Formula  Symmetry  System  Method  Remark  Result
low quartz (silicon dioxide)  -  P_Si–H_i pair, charge +1, spin 1/2, about C1 symmetry, nucleus: O with 2 Si at 1.61 to 1.63 Å, 2.85 Å from the atom with the most spin  DFT-HSE06  this charge is never the stable one  ¹⁷O isotropic hyperfine coupling constant -5.20 MHz; axial component of the ¹⁷O hyperfine tensor, (A∥ − A_iso)/2 -2.05 MHz; electric quadrupole interaction constant eQV_zz/h of O-17 -5.17 MHz; electric field gradient asymmetry parameter 0.28; atomic spin population (Voronoi partitioning) 0.017 electrons; spin-up minus spin-down s occupation in the atom's PAW sphere 0.001 electrons
monoclinic hafnia  P21/c, No. 14  C_O–H_i pair, charge 0, spin 1/2, on the O site with 3 Hf at a mean 2.08 Å, about C1 symmetry, nucleus: O with 4 Hf at 2.12 to 2.25 Å, 2.62 Å from the atom with the most spin  PBEsol on HSE06 geometries  this charge is never the stable one  ¹⁷O isotropic hyperfine coupling constant -6.02 MHz; axial component of the ¹⁷O hyperfine tensor, (A∥ − A_iso)/2 -4.23 MHz; electric quadrupole interaction constant eQV_zz/h of O-17 -0.67 MHz; atomic spin population (Voronoi partitioning) 0.026 electrons